Compound & Case & Functional & Remark & Common logarithm of the desorption rate coefficient k$_{des}$ in s⁻¹ at 200 °C & Common logarithm of the desorption rate coefficient k$_{des}$ in s⁻¹ at 300 °C & Common logarithm of the desorption rate coefficient k$_{des}$ in s⁻¹ at 400 °C \\
\hline
Al(CH3)2Cl adsorbed on Mo(321) & - & detailed balance with unit sticking on RPBE//rev-vdW-DF2 & the same calculation in rev-vdW-DF2 missed its lab check on binding energies; some starts fell apart, so it may be short-lived & 4.2 & 6.7 & 8.4 \\
SiCl$_3$F surface species on an MoSi$_2$(112) slab (tetragonal, Si-terminated) & - & detailed balance with unit sticking on optB88-vdW//rev-vdW-DF2 & the same calculation in rev-vdW-DF2 missed its lab check on binding energies & 11.5 & 12.2 & 12.6 \\
CH$_2$CHCCH adsorbed on the Al/Ir-terminated IrAl(110) surface & - & detailed balance with unit sticking on rev-vdW-DF2 & this method missed its lab check on binding energies & -11.3 & -5.9 & -2.2 \\
surface-bound CoH(PF$_3$)$_4$ on silicon-terminated CoSi$_2$(111) & - & detailed balance with unit sticking on r²SCAN+rVV10//rev-vdW-DF2 & the same calculation in rev-vdW-DF2 missed its lab check on binding energies & 11.7 & 12.7 & 13.3 \\
CH$_3$C(CH$_2$)CH$_3$ adsorbate on Rh(111) & - & detailed balance with unit sticking on rev-vdW-DF2 & this method missed its lab check on binding energies & 3.6 & 5.9 & 7.6 \\
SiCl(CH$_3$)$_3$ adsorbate on Ru(0001) & - & detailed balance with unit sticking on rev-vdW-DF2 & this method missed its lab check on binding energies & 9.0 & 10.1 & 10.9 \\
Cu(Me-amd) adsorbed on Cu(111) & Me-amd: N,N'-dimethylacetamidinate & detailed balance with unit sticking on rev-vdW-DF2 & this method missed its lab check on binding energies & -11.3 & -5.9 & -2.2 \\
Hhfac adsorbed on Ir(211) & Hhfac: hexafluoroacetylacetone (enol) & detailed balance with unit sticking on optB88-vdW//rev-vdW-DF2 & the same calculation in rev-vdW-DF2 missed its lab check on binding energies & -6.5 & -2.1 & 1.0 \\
SiH4 adsorbed on Si-terminated C54-TiSi2(111) & - & detailed balance with unit sticking on rev-vdW-DF2 & this method missed its lab check on binding energies; a pose with a barely broken bond is lower; some starts fell apart, so it may be short-lived & 11.7 & 11.9 & 12.0 \\
CH3 adsorbed on Si-terminated ZrSi2(021) (axes c < a < b) & - & detailed balance with unit sticking on RPBE//rev-vdW-DF2 & the same calculation in rev-vdW-DF2 missed its lab check on binding energies & -6.7 & -2.7 & 0.1 \\
Co(tmeda)Cl2 adsorbed on Co/Si-terminated CoSi(100) & tmeda: tetramethylethylenediamine & detailed balance with unit sticking on r²SCAN+rVV10//rev-vdW-DF2 & the same calculation in rev-vdW-DF2 missed its lab check on binding energies; the energy of spin polarization is rev-vdW-DF2's; the slab's lower magnetic state isn't used & -12.0 & -6.3 & -2.3 \\
AlH(CH$_3$)Cl adsorbed on the Al/Co-terminated CoAl(110) surface & - & detailed balance with unit sticking on optB88-vdW//rev-vdW-DF2 & the same calculation in rev-vdW-DF2 missed its lab check on binding energies; some starts fell apart, so it may be short-lived & -10.3 & -5.5 & -2.2 \\
SiH3I adsorbed on Ni-terminated δ-Ni2Si(100) (axes b < a < c) & - & detailed balance with unit sticking on optB88-vdW//rev-vdW-DF2 & the same calculation in rev-vdW-DF2 missed its lab check on binding energies & -5.5 & -1.7 & 1.0 \\
CH$_3$F adsorbed on the NiSi (010) facet terminated by nickel and silicon (b axis shortest, c axis longest) & - & detailed balance with unit sticking on optB88-vdW//rev-vdW-DF2 & the same calculation in rev-vdW-DF2 missed its lab check on binding energies & 11.8 & 12.1 & 12.3 \\
BH$_2$N(CH$_3$)$_2$ adsorbate on W(110) & - & detailed balance with unit sticking on rev-vdW-DF2 & this method missed its lab check on binding energies & -10.7 & -5.7 & -2.1 \\
CH$_3$I on Al-terminated θ-CuAl$_2$(001) & - & detailed balance with unit sticking on optB88-vdW//rev-vdW-DF2 & the same calculation in rev-vdW-DF2 missed its lab check on binding energies & 9.3 & 10.2 & 10.7 \\